DFT results

| Crystal | Symmetry | Functional | Result |
|---|---|---|---|
| SrY₄S₆ | Cmcm, no. 63 | DFT (r2SCAN) | plasma energy ħω_p 2.75 eV; v_F,rms 4.85 ×10⁵ m/s; ρ·λ 33.5 ×10⁻¹⁶ Ω m²; lowest free-carrier plasma energy 0.63 eV; max. plasma freq. 3.42 eV; ρλ product along the best axis 22.8 ×10⁻¹⁶ Ω m² |
| Mn₃Au₇ | C2/m, no. 12 | DFT (r2SCAN) | plasma energy ħω_p 4.47 eV; v_F,rms 5.87 ×10⁵ m/s; ρ·λ 15.5 ×10⁻¹⁶ Ω m²; lowest free-carrier plasma energy 3.82 eV; max. plasma freq. 4.76 eV; ρλ product along the best axis 13.8 ×10⁻¹⁶ Ω m² |
| Ba₂Sr₆RhIr | Fm3̄m, no. 225 | DFT (r2SCAN) | plasma energy ħω_p 2.15 eV; v_F,rms 3.89 ×10⁵ m/s; ρ·λ 43.4 ×10⁻¹⁶ Ω m²; transport spin polarisation -33 % |
| LaPtInGa₂ | P4/nmm, no. 129 | DFT (r2SCAN) | plasma energy ħω_p 4.59 eV; v_F,rms 6.75 ×10⁵ m/s; ρ·λ 16.2 ×10⁻¹⁶ Ω m²; lowest free-carrier plasma energy 2.72 eV; max. plasma freq. 5.29 eV; ρλ product along the best axis 12.2 ×10⁻¹⁶ Ω m² |
| HfNi₉Zn₂ | P4/mmm, no. 123 | DFT (r2SCAN) | plasma energy ħω_p 3.46 eV; v_F,rms 2.97 ×10⁵ m/s; ρ·λ 14.9 ×10⁻¹⁶ Ω m²; lowest free-carrier plasma energy 2.45 eV; max. plasma freq. 3.87 eV; ρλ product along the best axis 11.6 ×10⁻¹⁶ Ω m² |
| UBi₂ (uranium dibismuthide) | P4/nmm, no. 129 | r2SCAN+rVV10 | plasma energy ħω_p 2.82 eV; v_F,rms 3.89 ×10⁵ m/s; ρ·λ 28.0 ×10⁻¹⁶ Ω m²; lowest free-carrier plasma energy 1.40 eV; max. plasma freq. 3.31 eV; ρλ product along the best axis 20.8 ×10⁻¹⁶ Ω m² |
| Sr₅Mg₁₉Si₁₂ | P6̄2m, no. 189 | DFT (r2SCAN) | plasma energy ħω_p 0.69 eV; v_F,rms 2.73 ×10⁵ m/s; ρ·λ 311 ×10⁻¹⁶ Ω m²; lowest free-carrier plasma energy 0.51 eV; max. plasma freq. 0.94 eV; ρλ product along the best axis 164 ×10⁻¹⁶ Ω m² |
| MgCoAl₃ | Pnma, no. 62 | DFT (r2SCAN) | plasma energy ħω_p 3.92 eV; v_F,rms 4.02 ×10⁵ m/s; ρ·λ 13.8 ×10⁻¹⁶ Ω m²; lowest free-carrier plasma energy 3.40 eV; max. plasma freq. 4.77 eV; ρλ product along the best axis 9.73 ×10⁻¹⁶ Ω m² |
| Zr₆ON₅ | C2/m, no. 12 | DFT (r2SCAN) | plasma energy ħω_p 6.11 eV; v_F,rms 6.94 ×10⁵ m/s; ρ·λ 9.73 ×10⁻¹⁶ Ω m²; lowest free-carrier plasma energy 5.56 eV; max. plasma freq. 6.46 eV; ρλ product along the best axis 8.92 ×10⁻¹⁶ Ω m² |
| NbFe₄Si₂ | P4₂/mnm, no. 136 | DFT (r2SCAN) | plasma energy ħω_p 3.01 eV; v_F,rms 2.45 ×10⁵ m/s; ρ·λ 15.1 ×10⁻¹⁶ Ω m²; lowest free-carrier plasma energy 2.83 eV; max. plasma freq. 3.34 eV; ρλ product along the best axis 11.5 ×10⁻¹⁶ Ω m² |
| Ca₂FeO₄ | I4₁/acd, no. 142 | r2SCAN+U | plasma energy ħω_p 2.18 eV; v_F,rms 4.83 ×10⁵ m/s; ρ·λ 52.7 ×10⁻¹⁶ Ω m²; lowest free-carrier plasma energy 0.82 eV; max. plasma freq. 2.61 eV; ρλ product along the best axis 37.6 ×10⁻¹⁶ Ω m² |
| Ca₂CuAuAs₂ | P6̄m2, no. 187 | DFT (r2SCAN) | plasma energy ħω_p 0.66 eV; v_F,rms 4.75 ×10⁵ m/s; ρ·λ 623 ×10⁻¹⁶ Ω m²; lowest free-carrier plasma energy 0.24 eV; max. plasma freq. 0.79 eV; ρλ product along the best axis 456 ×10⁻¹⁶ Ω m² |
| RhPt₁₂Cu₃ | P4/mmm, no. 123 | DFT (r2SCAN) | plasma energy ħω_p 4.94 eV; v_F,rms 3.71 ×10⁵ m/s; ρ·λ 8.48 ×10⁻¹⁶ Ω m²; lowest free-carrier plasma energy 4.61 eV; max. plasma freq. 5.10 eV; ρλ product along the best axis 7.96 ×10⁻¹⁶ Ω m² |
| AgSe₂ | C2/m, no. 12 | r2SCAN+rVV10 | plasma energy ħω_p 2.17 eV; v_F,rms 4.98 ×10⁵ m/s; ρ·λ 54.5 ×10⁻¹⁶ Ω m²; lowest free-carrier plasma energy 0.98 eV; max. plasma freq. 2.59 eV; ρλ product along the best axis 39.5 ×10⁻¹⁶ Ω m² |
| CuPt₄Se₈ | F4̄3m, no. 216 | DFT (r2SCAN) | plasma energy ħω_p 2.65 eV; v_F,rms 3.85 ×10⁵ m/s; ρ·λ 27.6 ×10⁻¹⁶ Ω m² |
| Hf2NbSn | P4/mmm | DFT (r2SCAN) | plasma energy ħω_p 4.10 eV; v_F,rms 4.66 ×10⁵ m/s; ρ·λ 14.2 ×10⁻¹⁶ Ω m²; lowest free-carrier plasma energy 4.04 eV; max. plasma freq. 4.22 eV; ρλ product along the best axis 13.1 ×10⁻¹⁶ Ω m² |
| V₂CoRh₉ | P4/mmm, no. 123 | DFT (r2SCAN) | plasma energy ħω_p 3.65 eV; v_F,rms 3.19 ×10⁵ m/s; ρ·λ 13.3 ×10⁻¹⁶ Ω m²; lowest free-carrier plasma energy 3.40 eV; max. plasma freq. 3.76 eV; ρλ product along the best axis 12.3 ×10⁻¹⁶ Ω m² |
| Ag₅Al | Cm, no. 8 | DFT (r2SCAN) | plasma energy ħω_p 6.70 eV; v_F,rms 10.6 ×10⁵ m/s; ρ·λ 12.4 ×10⁻¹⁶ Ω m²; lowest free-carrier plasma energy 6.42 eV; max. plasma freq. 7.09 eV; ρλ product along the best axis 11.8 ×10⁻¹⁶ Ω m² |
| Ni₈Si₂P | C2/m, no. 12 | DFT (r2SCAN) | plasma energy ħω_p 3.79 eV; v_F,rms 4.00 ×10⁵ m/s; ρ·λ 14.4 ×10⁻¹⁶ Ω m²; lowest free-carrier plasma energy 2.46 eV; max. plasma freq. 5.07 eV; ρλ product along the best axis 8.62 ×10⁻¹⁶ Ω m² |
| Y₂NiRh₃Ga₄ | P4̄m2, no. 115 | DFT (r2SCAN) | plasma energy ħω_p 4.51 eV; v_F,rms 5.46 ×10⁵ m/s; ρ·λ 13.6 ×10⁻¹⁶ Ω m²; lowest free-carrier plasma energy 3.73 eV; max. plasma freq. 4.85 eV; ρλ product along the best axis 11.2 ×10⁻¹⁶ Ω m² |
| La5Ag3 | P63/mcm | DFT (r2SCAN) | plasma energy ħω_p 2.14 eV; v_F,rms 2.13 ×10⁵ m/s; ρ·λ 26.4 ×10⁻¹⁶ Ω m²; lowest free-carrier plasma energy 1.64 eV; max. plasma freq. 2.89 eV; ρλ product along the best axis 16.4 ×10⁻¹⁶ Ω m² |
| Sr₂Ir₁₂Si₇ | P6̄, no. 174 | DFT (r2SCAN) | plasma energy ħω_p 1.73 eV; v_F,rms 2.11 ×10⁵ m/s; ρ·λ 39.9 ×10⁻¹⁶ Ω m²; lowest free-carrier plasma energy 1.30 eV; max. plasma freq. 2.37 eV; ρλ product along the best axis 20.6 ×10⁻¹⁶ Ω m² |
| SrPdAsO6 | P312 | DFT (r2SCAN) | plasma energy ħω_p 0.62 eV; v_F,rms 0.82 ×10⁵ m/s; ρ·λ 113 ×10⁻¹⁶ Ω m²; lowest free-carrier plasma energy 0.50 eV; max. plasma freq. 0.67 eV; ρλ product along the best axis 101 ×10⁻¹⁶ Ω m² |
| HfNiIrIn | F-43m | DFT (r2SCAN) | plasma energy ħω_p 1.75 eV; v_F,rms 2.39 ×10⁵ m/s; ρ·λ 46.4 ×10⁻¹⁶ Ω m² |
| Mg4Ir7Ge6 | Im-3m | DFT (r2SCAN) | plasma energy ħω_p 2.64 eV; v_F,rms 3.10 ×10⁵ m/s; ρ·λ 25.3 ×10⁻¹⁶ Ω m² |
| Au(SeH)Se | C2/m, no. 12 | r2SCAN+rVV10 | plasma energy ħω_p 0.51 eV; v_F,rms 2.37 ×10⁵ m/s; ρ·λ 521 ×10⁻¹⁶ Ω m²; lowest free-carrier plasma energy 0.31 eV; max. plasma freq. 0.62 eV; ρλ product along the best axis 375 ×10⁻¹⁶ Ω m² |
| CeYbSe3 | Cmcm | r2SCAN+rVV10 | plasma energy ħω_p 0.47 eV; v_F,rms 0.34 ×10⁵ m/s; ρ·λ 93.4 ×10⁻¹⁶ Ω m²; lowest free-carrier plasma energy 0.31 eV; max. plasma freq. 0.63 eV; ρλ product along the best axis 58.7 ×10⁻¹⁶ Ω m² |
| CaSn₂Sb₂ | Cmcm, no. 63 | r2SCAN+rVV10 | plasma energy ħω_p 3.62 eV; v_F,rms 6.53 ×10⁵ m/s; ρ·λ 30.0 ×10⁻¹⁶ Ω m²; lowest free-carrier plasma energy 1.67 eV; max. plasma freq. 4.32 eV; ρλ product along the best axis 23.1 ×10⁻¹⁶ Ω m² |
| MgSc₄S₅ | I4/m, no. 87 | DFT (r2SCAN) | plasma energy ħω_p 4.43 eV; v_F,rms 5.46 ×10⁵ m/s; ρ·λ 14.8 ×10⁻¹⁶ Ω m²; lowest free-carrier plasma energy 3.86 eV; max. plasma freq. 5.39 eV; ρλ product along the best axis 10.9 ×10⁻¹⁶ Ω m² |
| La₂CuAl₂ | C2/m, no. 12 | DFT (r2SCAN) | plasma energy ħω_p 2.73 eV; v_F,rms 3.02 ×10⁵ m/s; ρ·λ 22.1 ×10⁻¹⁶ Ω m²; lowest free-carrier plasma energy 2.22 eV; max. plasma freq. 3.03 eV; ρλ product along the best axis 18.6 ×10⁻¹⁶ Ω m² |
| Ir2Cu2Zn3 | P-1 | DFT (r2SCAN) | plasma energy ħω_p 4.44 eV; v_F,rms 4.71 ×10⁵ m/s; ρ·λ 13.2 ×10⁻¹⁶ Ω m²; lowest free-carrier plasma energy 3.79 eV; max. plasma freq. 4.92 eV; ρλ product along the best axis 11.9 ×10⁻¹⁶ Ω m² |
| Zr₆Ru₅Cu | Immm, no. 71 | DFT (r2SCAN) | plasma energy ħω_p 3.34 eV; v_F,rms 4.40 ×10⁵ m/s; ρ·λ 21.3 ×10⁻¹⁶ Ω m²; lowest free-carrier plasma energy 3.05 eV; max. plasma freq. 3.62 eV; ρλ product along the best axis 16.7 ×10⁻¹⁶ Ω m² |